DFT results

gaseous Pt(OAc)2, name: bis(acetato)platinum by binary-encounter-Bethe (BEB) theory on Hartree-Fock orbitals with an ωB97M-V threshold (remark: not checked against measurements; Hartree-Fock's electronic state may differ from DFT's) → electron-impact ionization rate constant (Maxwellian EEDF, Te = 2 eV) 2.9e-16 m³/s, electron-impact ionization rate constant (Maxwellian EEDF, Te = 3 eV) 2.5e-15 m³/s, electron-impact ionization rate constant (Maxwellian EEDF, Te = 5 eV) 1.8e-14 m³/s, electron-impact ionization rate constant (Maxwellian EEDF, Te = 10 eV) 1.1e-13 m³/s